1. pristine p(2×2)-reconstructed Si(100) with buckled dimers, surface Si atom (bonded to 3 Si, and to N of the adsorbate; 0.3 Å below the adsorbate-free surface's top heavy atom; one of 2 alike) beside the adsorbed product of the step Ti(NMe2)4 → Ti(NMe2)3* + NMe2*, coverage 0.85 × 10¹⁴ cm⁻²: r2SCAN+rVV10 (remark: the product may have lower forms) shortest Si-Si bond distance 2.36 Å, longest Si-Si bond distance 2.40 Å, d(Si–N_ads) 1.74 Å